Simulation summary

Al9Sc2Y (P6_3/mmc)
functional: r2SCAN
r2SCAN square-wire resistivity ρ (w = 8 nm, T = 300 K, any SOC correction included): 37.4 μΩ cm
Drude relaxation time at room temperature (r2SCAN, with any spin-orbit correction): 15.4 fs
ρ_ph(77 K) from Ziman's formula (r2SCAN, with any SOC correction): 1.85 μΩ cm
ħω_p (r2SCAN, incl. any SOC correction): 4.06 eV
phonon-limited TCR at room temperature (r2SCAN, including any SOC correction): 0.397 % per K
ρ_max/ρ_min over directions (r2SCAN, SOC-corrected where applicable): 1.09